HSE predicts that substitutional In on the Ge site (In_Ge) in tetragonal YTaGe in P4/nmm, tetragonal (1 of 8 replaced) has a density of states within about 0.4 eV of the Fermi level of 0.600 states/eV per atom. GGA-PBEsol predicts that Cd substituting for Ga in MnCoGa2 in I4/mmm (1 in 16) has a lattice constant a of 3.867 Å, a lattice constant c of 6.657 Å, a mean distance from the doped site to its 12 nearest neighbours of 2.672 Å and a change in volume per atom of 1.805 %. r2SCAN+rVV10 predicts that substitutional Ni on the Cu site (Ni_Cu) in tetragonal YCuOSe in P4/nmm, tetragonal (1 of 8 replaced) has a net spin moment of the cell of 1 μB and a largest spin moment on one atom of 0.722 μB. HSE predicts that a neutral O vacancy (site 2 of 3) in BaO6Br2 in C2/c (36-atom cell) has a mean outward shift of the defect site's first shell of neighbours of 0.065 Å and a largest shift of a host atom of 0.279 Å. HISS predicts that substitutional Ta on the Mo site (Ta_Mo) (site 2 of 2) in rhombohedral TiMoC in R3m, rhombohedral (1 of 8 replaced) has a density of states within about 0.4 eV of the Fermi level of 0.484 states/eV per atom. GW (G0W0@r2SCAN) predicts that SrCa2N2 in P-3m1 has a calculated widest gap near the Fermi level of 2.523 eV and a calculated gap between filled and empty levels of 2.523 eV. GGA-PBEsol gives monoclinic Sn2GeSiO8 in C2, monoclinic a volume of 15.8 Å³/atom. HSE gives tetragonal ScMnRuSi2 (100) in I-4m2, tetragonal (thickness t = 5.8 Å) a net moment of 0.67 μB/atom. PET-OMat-S (machine-learned potential) predicts that trigonal Nb2Ru (10-10) in P-3m1, trigonal (thickness t = 15.6 Å) has a surface energy of 2.44 J/m2. EV93 predicts that monoclinic Zr10MnSb5 in C2, monoclinic has a density of states within about 0.4 eV of the Fermi level of 0.837 states/eV per atom, a spin polarisation near the Fermi level of -0.81 % and a largest spin moment on one atom of 3.007 μB. r²SCAN predicts that substitutional In on the Mg site (In_Mg) (next to 4 Mg and 4 Zr) in cubic Mg2ZrRh in F-43m, cubic (1 of 16 replaced) has a substitution energy of -0.71 eV. MVS predicts that a neutral Ti vacancy (V_Ti) in trigonal ZrTiSn in P31m, trigonal (periodic cell with 27 atoms) has a density of states within about 0.4 eV of the Fermi level of 0.754 states/eV per atom.